Calculated properties

Task: estimate the DFT (PBE) result for Cd2ZnS2Se [P3m1] ((0001) biaxial strain, ε = +0.75%).
Answer: conduction-band effective mass 0.11 mₑ

Task: estimate the PBE+D3(BJ) result for cubic Li3Bi [Fm-3m] (-2.25% uniaxial strain along [111]) (remark: doubtful: the gap is so narrow that the bands may be inverted).
Answer: hole effective mass (harmonic mean over directions) 0.181 mₑ

Task: estimate the GLLB-SC result for PbZnSSe [P3m1] (at 6 GPa).
Answer: hole effective mass (harmonic mean over directions) 0.648 mₑ

Task: estimate the PBEsol+U result for Zn2SSe [P3m1].
Answer: volume 19.9 Å^3/atom

Task: estimate the PET-OMAD-S (machine-learned potential) result for TaSbO5 [Cmmm] (under 20 GPa).
Answer: volume 15.7 Å^3/atom

Task: estimate the SevenNet-0 (machine-learned potential) result for Ga5AlAs6 [Cm] (-0.8% uniaxial strain along [001]).
Answer: strain energy 0.354 meV atom⁻¹ and uniaxial normal stress (compression negative) -0.597 GPa

Q: What does DFT (PBE) give for CsRbCl8 [Pc] ((100) biaxial strain, ε = -0.75%) (remark: doubtful)?
A: The volume is 34.0 Å^3/atom.

Q: What does AM05 give for RuPt [P-6m2] (under 8 GPa)?
A: The volume is 13.8 Å^3/atom.

Q: What does PET-MAD-S 1.6 (machine-learned potential) give for Ga7P4As3 [R3]?
A: The bulk elastic modulus is 71 GPa.

Q: What does DFT (r2SCAN) give for Hf3ZrO8 [Pm-3m]?
A: The volume is 10.7 Å^3/atom.

Q: What does MACE-MPA-0 (machine-learned potential) give for TaNb2CN2 [P3m1] (+0.5% biaxial strain in the (0001) plane)?
A: The strain energy is 1.168 meV atom⁻¹ and the mean in-plane stress σ_∥ (positive = tensile) is 3.330 GPa.

Task: estimate the DFT (PBEsol) result for HfSiO4 [P-6m2] ((10-10) biaxial strain, ε = -1%).
Answer: calculated smallest direct gap 4.871 eV